Simulation summary

GaMn5N2 [Cmmm, No. 65] / DFT-r2SCAN / calculated band gap 0.0 eV